Simulation summary

Formula, Symmetry, Case, Theory, Remark, Result
SiGe (F-43m) with Bi replacing 3.12% of the Ge atoms (7.3×10²⁰ cm⁻³), -, "long-range-ordered alloy, regularly spaced neutral dopants, constrained to the pristine r2SCAN cell, no SO coupling", TASK on r2SCAN geometries, "not checked against measurements; the mass is rough, as the band is strongly mixed", "v_doped/v_undoped (band velocity at the Fermi surface, supercell folding corrected) 1.02"
the reaction Ta(CH3)(NH3)Cl2* → Ta(CH3)(NH2)Cl2* + H* on N-terminated ε-TaN(10-11), -, -, harmonic transition-state theory on RPBE//rev-vdW-DF2, -, "log10 k_f(200 °C) in s⁻¹ 6.9; log10 k_f(300 °C) in s⁻¹ 8.1; log10 k_f(400 °C) in s⁻¹ 8.8; 300 °C reverse rate constant per site at unit coverages, log10(k/s⁻¹) -3.5"
W substituting for Al at the (101)[010] symmetric tilt grain boundary in θ-CuAl2, -, "substituting on the most open Al site, one solute atom per 0.92 nm²", r2SCAN meta-GGA, not checked against measurements; a lower structure of the clean boundary exists, E_seg vs. substitutional solute in bulk CuAl2 (E_seg < 0: segregation favored) 0.25 eV
diamond cubic silicon, Fd-3m, "substitutional Rh atom (RhSi), charge 0, spin 1/2, about C3v symmetry, nucleus: Si with 4 Si at 2.34 to 2.35 Å, 2.34 Å from the atom with the most spin, mean of 3 alike", r2SCAN on HSE06 geometries, sensitive to the k-mesh; the isotropic part lacks core polarization, isotropic ²⁹Si hyperfine parameter A_iso 3.35 MHz; anisotropic HF interaction constant b for ²⁹Si (defined by A∥ = a + 2b) 0.59 MHz
the Si adatom on Si-terminated B20 RhSi(110), -, "ideal cut, lowest-energy termination", PBEsol + transition-state theory with r2SCAN vibrations, the same calculation in r2SCAN missed its lab check on pure metals' adatoms, base-10 logarithm of the defect diffusion coefficient (cm²/s) across [001] at 300 °C -9.5; common logarithm of the surface mass-transport product δD (cm³/s) across [001] in stoichiometric material at 100 °C -31.9; common logarithm of the surface mass-transport product δD (cm³/s) across [001] in stoichiometric material at 300 °C -24.0; common logarithm of the surface mass-transport product δD (cm³/s) across [001] in stoichiometric material at 400 °C -21.7
"freestanding ZrO2 membrane with (110) faces and 4 cation layers, derived from the centrosymmetric Pbcn polymorph", -, "indexed with a = 5.0 Å, b = 5.6 Å, c = 5.2 Å, coverage of 3 H2O per 39 Å² on each surface", r2SCAN+rVV10, not checked against measurements; the Pbcn crystal isn't quite a minimum; it may have no barrier to the lower form; only metastable, average bond length d_avg in cation layer 1 from the surface (mean of both sides of the slab) 2.115 angstrom; average bond length d_avg in cation layer 2 from the surface (mean of both sides of the slab) 2.129 angstrom
the reaction CH3N* → CH3* + N* on Si-terminated TiSi(210) (axes b < c < a), -, -, rev-vdW-DF2, not checked against measurements, "energy change of the surface reaction, each species adsorbed on its own 0.15 eV"
gaseous InBr3(NHMe2)⁻, -, "doublet, anion of: tribromo(dimethylamine)indium", ωB97X-D3(BJ), -, center-to-ligand d_min(In–Br) 2.637 angstrom; max. central atom-ligand distance d(In-Br) 2.699 angstrom; In-N internuclear distance 2.390 angstrom; smallest angle between two In–Br bonds at the same In atom 107 °; largest bromine–indium–bromine bond angle 133 °; θ_min(Br–In–N) 81 °
"SiBr4 + Si2H6 → SiH3SiBr3 + SiH3Br (silylation, gas phase)", -, -, transition-state theory with Eckart tunneling on PW6B95-D3(BJ)//ωB97X-D3(BJ), not checked against measurements, log10(k_∞/cm³ molecule⁻¹ s⁻¹) at 100 °C -46.6; log10(k_∞/cm³ molecule⁻¹ s⁻¹) at 200 °C -39.7; log10(k_∞/cm³ molecule⁻¹ s⁻¹) at 300 °C -35.2; log10(k_∞/cm³ molecule⁻¹ s⁻¹) at 400 °C -32.0
"Y,F-codoped polar orthorhombic ZrO2 (Pca2₁) with Y on 6.25% of cation sites and F on 3.12% of anion sites", -, "relaxed lattice parameters and positions (zero stress), one Zr30Y2O62F2 SQS, no configurational averaging", DFT (PBEsol), not checked against measurements, lattice constant a 5.273 angstrom; unit-cell edge b 5.067 angstrom; lattice constant c 5.096 angstrom
bare Ru(0001), -, "reaction Ta(NMe2)5 → C10H29N5Ta* + H* (by C-H scission; Ta(NMe2)5 = pentakis(dimethylamido)tantalum), 1.01 nm² cell", r2SCAN+rVV10, this method missed its lab check on barriers, "E_TS − E_IS, with the adsorbed state as initial state (IS) 0.25 eV; transition-state energy referenced to the reactants at infinite separation -2.14 eV"
N on O's site in a stack of amorphous Al2O3 between W(110) electrodes with 6.2 more O per nm², -, "1.2 Å from the electrode's outer plane at interface 1, at a site bonded to 1 Al + 3 W, 8.8×10¹³ per cm²", r2SCAN meta-GGA, one site in one model; not checked against measurements, "defect formation energy at the electrode Fermi level, referenced to N2 and O2 molecules 2.06 eV"